Bi2SbAsSe2Te4 (space group Pm, No. 6) by PET-OMAD-S+D3(BJ) (machine-learned potential) -> G_VRH 21.79 GPa, polycrystalline Young's modulus (Hill) 56.74 GPa, maximum phonon frequency at Γ (simulation cell) 175.9 cm^-1, νH 0.302